Computed values

We ran HSE06 on Si-site C complexed with H in the vicinity of the interface between SiO₂ and basal-plane 4H-SiC (3.2 Å inside 4H-SiC from interface 1, SiO₂/4H-SiC on the (0001) Si face) (remark: one site in one model; shallow levels aren't counted; the passivant doesn't stay bonded at the defect) and found that its equilibrium charge state for EF = E_VBM of 4H-SiC is 1 e and its stable charge state for EF at the 4H-SiC conduction band minimum is -1 e.